First-principles data

When Mg at the Al position in sapphire (Al2O3) (charge +1, spin 1, about C1 symmetry, nucleus: O with 3 Al at 1.87 to 2.05 Å and 1 Mg at 2.36 Å, with the most spin) is calculated with DFT-HSE06, the p-projected spin magnetization within the atom's PAW sphere is 0.598 electrons. We ran DFT-HSE06 on a complex of a Hf-site vacancy and an O-site vacancy in HfO2 (Pca2_1, orthorhombic) (charge -1, spin 1/2, on the O site with 3 Hf at a mean 2.10 Å, about C1 symmetry, nucleus: O with 3 Hf at 2.06 to 2.21 Å and 1 O at 2.22 Å, 2.22 Å from the atom with the most spin) (remark: this charge is never the stable one; the electron may be partly the host's own) and found that its p-projected spin magnetization within the atom's PAW sphere is 0.238 electrons. When a complex of an interstitial F atom and an interstitial H atom in alpha-quartz SiO2 (charge +1, spin 1/2, about C1 symmetry, nucleus: O with 2 Si at 1.62 Å, 2.86 Å from the atom with the most spin) is calculated with DFT-HSE06 (remark: HSE06, which gave the structure, may spread the hole too far), the p-projected spin magnetization within the atom's PAW sphere is 0.012 electrons.